Simulation summary

formula & theory & valence-band edge of Bi$_{12}$GeO$_{20}$ above that of Si$_{2}$N$_{2}$O [eV] & conduction-band edge of Bi$_{12}$GeO$_{20}$ above that of Si$_{2}$N$_{2}$O [eV] \\
\hline
sillenite Bi$_{12}$GeO$_{20}$ (100)/orthorhombic Si$_{2}$N$_{2}$O (110) stack & r2SCAN+rVV10 with HSE06 band edges & 0.0362 & -3.24 \\